DFT results

| Formula | Space group | Case | Theory | Remark | Result | experiment |
|---|---|---|---|---|---|---|
| HfIrIn(10-10) slab | #189 | 8.8-Å-thick slab | vdW-DF3-opt1 | doubtful: it includes the strain energy of another functional's geometry | γ_surf 1.95 J m-2 | - |
| C40 TiSi2(0001) slab | #180 | 8.7-Å-thick slab | HSE03 | - | electron work function 3.85 eV | TiSi2 (Fddd): work function = 3.95 eV |
| Sr2Sc2Ag2TeSe5 | #8 | - | r²SCAN | - | density ρ 5.401 g/cc; avg. NN distance r_NN 2.712 angstrom; lattice parameter a 13.82 angstrom; b 4.077 angstrom; unit-cell parameter c 10.99 angstrom; ∠(a, c) of the conventional cell 95.33 degrees | - |
| Sr3Ni4Cu4 | I-42m | Au substituting for Cu, 1 in 12 | GGA-PBEsol | - | energy of substitution -0.94 eV | - |
| Ti2Ru3Ga(10-10) slab | #164 | 3.7-Å-thick slab | r²SCAN | - | γ_surf 2.77 J m-2 | - |
| Zr3S2Se4 | #156 | - | rVV10 | - | enthalpy of formation -1.44 eV per atom | - |
| Y3Sc2AlN6(010) slab | #12 | 14.7-Å-thick slab | GGA-PBEsol | - | γ_surf 2.38 J m-2 | - |
| Ta4W | #87 | - | DFT-LDA | - | electronic DOS in a window of about ±0.2 eV centered on the Fermi energy 1.077 states/eV per atom | - |
| tetragonal BaMoO4 | - | Mg-on-Mo substitution, 1 out of 4 | GGA-PBEsol | doubtful | total spin moment per cell 4 μ_B; highest spin magnetic moment among all atomic sites 0.896 μ_B | - |
| Hf6In5Sb | #65 | - | HSE | - | electronic DOS in a window of about ±0.4 eV centered on the Fermi energy 0.475 states/eV per atom | - |
| AuSn2Sb | #160 | neutral Au-site vacancy, relative to the pure elements, supercell of 28 atoms | GGA-PBEsol | doubtful | E_f 0.67 eV | - |
| Fe2CoAl(110) slab | #216 | 4.0-Å-thick slab | GGA-PBEsol | - | electron work function 4.82 eV | - |
| VBr2I | #63 | Se-on-Br substitution, 1 out of 16 | r2SCAN+D3(BJ) | - | total spin moment per cell 15 μ_B; highest spin magnetic moment among all atomic sites 1.946 μ_B | - |
| Zr2AlC | #166 | - | GGA-PBEsol | - | computed band gap 0.00 eV | - |
| Rh3Ga2Al2 | #166 | Zn-on-Al substitution, 1 out of 8 | HSE | - | electronic DOS in a window of about ±0.4 eV centered on the Fermi energy 0.346 states/eV per atom | - |
| Nb3AsP2(100) slab | #43 | 4.8-Å-thick slab | PET-OMat-S (machine-learned potential) | - | γ_surf 1.77 J m-2 | - |